Formula; Symmetry; System; Method; Theoretical gap between filled and empty levels [eV]; Net spin moment of the cell [μB]; Largest spin moment on one atom [μB]
CoGeO3; C2/c; Al substituting for Ge, 1 in 8; r²SCAN0; 1.974; 25; 3.234